According to HSE12s, a (11-20)-oriented surface of intermetallic Au2Cu3InSn6 (No. 148) (t_film = 3.7 Å) (remark: doubtful) has a density of electronic states g(E) within roughly 0.2 eV on either side of the Fermi level of 0.256 states/eV per atom.